Simulation summary

We ran PBE on As substituting for N (next to 6 Hf) in Hf2Ti2AlN3 [P63/mmc] (16.7% As) and found that its density of states within about 0.4 eV of the Fermi energy is 0.390 states/eV per atom.
We ran LDA on Sn$_{As}$ (site 1 of 2) in orthorhombic Cu$_{8}$SbAs$_{3}$ [Amm2] (1/6 substitution) and found that its density of states within about 0.4 eV of the Fermi energy is 0.312 states/eV per atom.